Computed values

Calculations on Sn-doped m-ZrO$_{2}$ (P21/c), 6.25 cat% Sn (stress-free, Zr$_{30}$Sn$_{2}$O$_{64}$ SQS supercell, one configuration) with PBEsol (remark: not checked against measurements) yield a ΔE relative to the polar Pca2_1 phase of -47.5 meV per formula unit.
Calculations on tetragonal (P42/nmc) HfO2 with Sm on 18.8% of the cation sites and compensating vacancies on 4.69% of the O sites (stress-free, one quasi-random Hf26Sm6O61 cell) with LDA (remark: the same calculation in r2SCAN+rVV10 missed its lab check; the polar phase is strongly distorted; the tetragonal cell is distorted, and is tetragonal only on average; nearer to cubic than to tetragonal) yield a ΔE relative to the polar Pca2_1 phase of -73.2 meV per formula unit.
Calculations on the antipolar Pbca phase of HfO$_{2}$ with 6.25% of the cations replaced by Si, layer by layer, in adjacent cation planes normal to the b axis of the ferroelectric phase (relaxed lattice, Hf$_{30}$Si$_{2}$O$_{64}$ simulation cell) with r2SCAN (remark: not checked against measurements) yield a ΔE relative to the polar Pca2_1 phase of 46.6 meV per formula unit.
With HSE06 on r2SCAN+rVV10 geometries, we obtain for Hf$_{0.5}$Zr$_{0.5}$O$_{2}$ in the tetragonal P42/nmc phase with 6.25% gallium and 6.25% tantalum substitution on the cation sublattice (stress-free, Hf$_{14}$Zr$_{14}$Ga$_{2}$Ta$_{2}$O$_{64}$ SQS supercell, one configuration) (remark: the same calculation in r2SCAN+rVV10 missed its lab check) a ΔE relative to the polar Pca2_1 phase of 16.7 meV per formula unit.
Calculations on t-phase HfO$_{2}$ (space group P42/nmc) with 18.8 cation% Ti (stress-free, Hf$_{26}$Ti$_{6}$O$_{64}$ SQS supercell, one configuration) with PBEsol (remark: the same calculation in r2SCAN+rVV10 missed its lab check; the tetragonal cell is distorted, and is tetragonal only on average) yield a ΔE relative to the polar Pca2_1 phase of 26.4 meV per formula unit.
Calculations on ZrO$_{2}$ in the tetragonal P42/nmc phase with 3.12% indium and 3.12% niobium substitution on the cation sublattice (stress-free, Zr$_{30}$InNbO$_{64}$ SQS supercell, one configuration) with PBEsol (remark: the same calculation in r2SCAN+rVV10 missed its lab check) yield a ΔE relative to the polar Pca2_1 phase of 25.6 meV per formula unit.
With r2SCAN, we obtain for ZrO$_{2}$ in the tetragonal P42/nmc phase with 6.25% gadolinium and 6.25% niobium substitution on the cation sublattice (stress-free, Zr$_{28}$Gd$_{2}$Nb$_{2}$O$_{64}$ SQS supercell, one configuration) (remark: the same calculation in r2SCAN+rVV10 missed its lab check) a ΔE relative to the polar Pca2_1 phase of 10.5 meV per formula unit.
With LDA, we obtain for antipolar orthorhombic (Pbca) HfO2 with Co on 3.12% of the cation sites and compensating vacancies on 1.56% of the O sites (stress-free, one quasi-random Hf31CoO63 cell) (remark: not checked against measurements) a ΔE relative to the polar Pca2_1 phase of -15.4 meV per formula unit.
Calculations on the tetragonal (P42/nmc) phase of ZrO$_{2}$ with cation-site Y on 3.12% of cation sites and anion-site F on 1.56% of anion sites (stress-free, Zr$_{31}$YO$_{63}$F SQS supercell, one configuration) with r2SCAN+rVV10 (remark: this method missed its lab check) yield a ΔE relative to the polar Pca2_1 phase of 27.9 meV per formula unit.
Calculations on (La, Sc)-codoped Hf$_{0.5}$Zr$_{0.5}$O$_{2}$ in the antipolar Pbca structure (3.12% and 3.12% cation substitution, respectively, with compensating vacancies at 1.56% of O sites) (stress-free, Hf$_{15}$Zr$_{15}$LaScO$_{63}$ SQS supercell, one configuration) with PBEsol (remark: not checked against measurements) yield a ΔE relative to the polar Pca2_1 phase of -12.4 meV per formula unit.
Calculations on monoclinic (P21/c) ZrO2 with Co on 9.38% of the cation sites and compensating vacancies on 4.69% of the O sites (stress-free, one quasi-random Zr29Co3O61 cell) with r2SCAN (remark: not checked against measurements) yield a ΔE relative to the polar Pca2_1 phase of -48.9 meV per formula unit.
With HSE06 on r2SCAN+rVV10 geometries, we obtain for antipolar orthorhombic (Pbca) HfO2 with Zr on 75% of the cation sites, with the dopants filling adjacent cation planes in turn, normal to the polar phase's c axis (stress-free, Zr24Hf8O64 cell) (remark: not checked against measurements) a ΔE relative to the polar Pca2_1 phase of -8.9 meV per formula unit.
With r2SCAN, we obtain for monoclinic (P21/c) ZrO2 with Gd on 12.5% of the cation sites, Si on 6.25% of the cation sites and compensating vacancies on 3.12% of the O sites (stress-free, one quasi-random Zr26Gd4Si2O62 cell) (remark: not checked against measurements; the polar phase is strongly distorted) a ΔE relative to the polar Pca2_1 phase of -6.8 meV per formula unit.
With PBEsol, we obtain for antipolar orthorhombic (Pbca) Hf0.5Zr0.5O2 with Bi on 18.8% of the cation sites and compensating vacancies on 4.69% of the O sites (stress-free, one quasi-random Hf13Zr13Bi6O61 cell) (remark: not checked against measurements) a ΔE relative to the polar Pca2_1 phase of 8.0 meV per formula unit.
With PBEsol, we obtain for Ti-doped m-HfO$_{2}$ (P21/c), 9.38 cat% Ti (stress-free, Hf$_{29}$Ti$_{3}$O$_{64}$ SQS supercell, one configuration) (remark: not checked against measurements) a ΔE relative to the polar Pca2_1 phase of -66.1 meV per formula unit.
With r2SCAN+rVV10, we obtain for Pbcn-phase HfO$_{2}$ with La and Nb substituting 3.12% and 3.12% of the cations, respectively (stress-free, Hf$_{30}$LaNbO$_{64}$ SQS supercell, one configuration) (remark: not checked against measurements) a ΔE relative to the polar Pca2_1 phase of 56.0 meV per formula unit.
Calculations on non-polar orthorhombic (Pbcn) Hf0.5Zr0.5O2 with Y on 12.5% of the cation sites and Ta on 12.5% of the cation sites (stress-free, one quasi-random Hf12Zr12Y4Ta4O64 cell) with PBEsol (remark: not checked against measurements) yield a ΔE relative to the polar Pca2_1 phase of 60.6 meV per formula unit.
With r2SCAN, we obtain for P42/nmc Zr:HfO$_{2}$ (50% Zr on the cation sublattice, dopants filling adjacent (100) cation planes in sequence, indexed in the polar-phase cell) (relaxed lattice, Hf$_{16}$Zr$_{16}$O$_{64}$ simulation cell) (remark: the same calculation in r2SCAN+rVV10 missed its lab check) a ΔE relative to the polar Pca2_1 phase of 56.7 meV per formula unit.
Calculations on t-phase HfO$_{2}$ (P42/nmc) with 18.8% Sb (cation-site basis) and 4.69% compensating O vacancies (O-site basis) (stress-free, Hf$_{26}$Sb$_{6}$O$_{61}$ SQS supercell, one configuration) with PBEsol (remark: the same calculation in r2SCAN+rVV10 missed its lab check; the tetragonal cell is distorted, and is tetragonal only on average) yield a ΔE relative to the polar Pca2_1 phase of -12.9 meV per formula unit.
Calculations on monoclinic (P21/c) Hf0.5Zr0.5O2 with Si on 3.12% of the cation sites (stress-free, one quasi-random Zr16Hf15SiO64 cell) with r2SCAN (remark: not checked against measurements) yield a ΔE relative to the polar Pca2_1 phase of -52.2 meV per formula unit.
Calculations on antipolar o-ZrO$_{2}$ (Pbca) with 3.12% Zn cation substitution compensated by 1.56% vacancies on the O sublattice (stress-free, Zr$_{31}$ZnO$_{63}$ SQS supercell, one configuration) with PBEsol (remark: not checked against measurements) yield a ΔE relative to the polar Pca2_1 phase of -6.6 meV per formula unit.
Calculations on Si-doped m-HfO$_{2}$ (P21/c), 6.25 cat% Si (stress-free, Hf$_{30}$Si$_{2}$O$_{64}$ SQS supercell, one configuration) with LDA (remark: not checked against measurements) yield a ΔE relative to the polar Pca2_1 phase of -43.1 meV per formula unit.
Calculations on Pbcn-phase HfO$_{2}$ with Ga and Nb substituting 12.5% and 12.5% of the cations, respectively (stress-free, Hf$_{24}$Ga$_{4}$Nb$_{4}$O$_{64}$ SQS supercell, one configuration) with HSE06 on r2SCAN+rVV10 geometries (remark: not checked against measurements) yield a ΔE relative to the polar Pca2_1 phase of -52.4 meV per formula unit.
Calculations on tetragonal HfO$_{2}$ in P42/nmc with W at 6.25% of the cation sites and cation vacancies at 3.12% of the cation sites for charge neutrality (stress-free, Hf$_{29}$W$_{2}$O$_{64}$ SQS supercell, one configuration) with LDA (remark: the same calculation in r2SCAN+rVV10 missed its lab check; the tetragonal cell is distorted, and is tetragonal only on average) yield a ΔE relative to the polar Pca2_1 phase of 33.0 meV per formula unit.
Calculations on t-phase HfO$_{2}$ (P42/nmc) with 6.25% In (cation-site basis) and 1.56% compensating O vacancies (O-site basis) (stress-free, Hf$_{30}$In$_{2}$O$_{63}$ SQS supercell, one configuration) with r2SCAN (remark: the same calculation in r2SCAN+rVV10 missed its lab check; the tetragonal cell is distorted, and is tetragonal only on average) yield a ΔE relative to the polar Pca2_1 phase of 49.8 meV per formula unit.
With r2SCAN+rVV10, we obtain for antipolar orthorhombic (Pbca) Hf0.5Zr0.5O2 with Sn on 6.25% of the cation sites and uncompensated vacancies on 3.12% of the O sites (stress-free, one quasi-random Hf15Zr15Sn2O62 cell) (remark: not checked against measurements) a ΔE relative to the polar Pca2_1 phase of -11.6 meV per formula unit.
With r2SCAN+rVV10, we obtain for P21/c ZrO$_{2}$ co-doped with 6.25% Gd and 6.25% Ga on the cation sublattice, charge-compensated by vacancies on 3.12% of O sites (stress-free, Zr$_{28}$Gd$_{2}$Ga$_{2}$O$_{62}$ SQS supercell, one configuration) (remark: not checked against measurements) a ΔE relative to the polar Pca2_1 phase of -17.1 meV per formula unit.
Calculations on tellurium-doped Hf$_{0.5}$Zr$_{0.5}$O$_{2}$, antipolar orthorhombic phase (Pbca), dopant concentration 6.25% of cation sites (stress-free, Hf$_{15}$Zr$_{15}$Te$_{2}$O$_{64}$ SQS supercell, one configuration) with LDA (remark: not checked against measurements) yield a ΔE relative to the polar Pca2_1 phase of -7.8 meV per formula unit.
Calculations on t-phase HfO$_{2}$ (P42/nmc) with 6.25% Yb (cation-site basis) and 1.56% compensating O vacancies (O-site basis) (stress-free, Hf$_{30}$Yb$_{2}$O$_{63}$ SQS supercell, one configuration) with r2SCAN+rVV10 (remark: this method missed its lab check) yield a ΔE relative to the polar Pca2_1 phase of 43.0 meV per formula unit.
With LDA, we obtain for tin-doped HfO$_{2}$, antipolar orthorhombic phase (Pbca), dopant concentration 3.12% of cation sites (stress-free, Hf$_{31}$SnO$_{64}$ SQS supercell, one configuration) (remark: not checked against measurements) a ΔE relative to the polar Pca2_1 phase of -18.2 meV per formula unit.
Calculations on tetragonal (P42/nmc) HfO2 with Lu on 3.12% of the cation sites and Nb on 3.12% of the cation sites (stress-free, one quasi-random Hf30LuNbO64 cell) with LDA (remark: the same calculation in r2SCAN+rVV10 missed its lab check) yield a ΔE relative to the polar Pca2_1 phase of 60.9 meV per formula unit.
With HSE06 on r2SCAN+rVV10 geometries, we obtain for Ti-doped m-HfO$_{2}$ (P21/c), 25 cat% Ti (stress-free, Hf$_{24}$Ti$_{8}$O$_{64}$ SQS supercell, one configuration) (remark: not checked against measurements) a ΔE relative to the polar Pca2_1 phase of -90.4 meV per formula unit.